Within rev-vdW-DF2, CHOH adsorbed on Mo(110) already carrying 2.7 CH$_2$CHCH$_2$ adsorbates per square nanometre (surface cell area 1.12 nm²) (remark: an adsorbed state may be short-lived) is found to have a shortest bond from adsorbate C to surface Mo of 2.15 Å, a shortest bond from adsorbate O to surface Mo of 2.31 Å, a C-H bond length within the adsorbate of 1.12 Å, a C-O bond length within the adsorbate of 1.49 Å and a O-H bond length within the adsorbate of 0.98 Å.